Simulation summary

When a surface Ta atom (bonded to 5 N, and to Cl of the adsorbate; 0.6 Å below the adsorbate-free surface's top heavy atom; one of 4 alike) beside intact adsorbed HfCl4 on clean, distorted cubic TaN(100) surface (coverage 0.65 per nm²) is calculated with r2SCAN on r2SCAN+rVV10 geometries (remark: the thin slab distorts; the surface is metastable, as it has a lower form), the Bader charge of Ta (ground state) is 1.74 e, the Bader charge of Ta (with the core hole, counting its charge) is 1.25 e and the range of the initial-state Ta 4f7/2 shifts over the like atoms (highest less lowest) is 0.24 eV. We ran r2SCAN on r2SCAN+rVV10 geometries on a Ta atom (bonded to 5 Cl, and to O of the surface) of intact adsorbed TaCl5 on non-crystalline InGaZnO4 carrying 6.9 OH per nm² of surface (coverage 0.86 per nm²) (remark: one small patch, and a learned potential made the glass; the surface is metastable, as it has a lower form; at best metastable, as a reacted form is lower; a bond of the surface opens) and found that its Bader charge of Ta (ground state) is 2.60 e.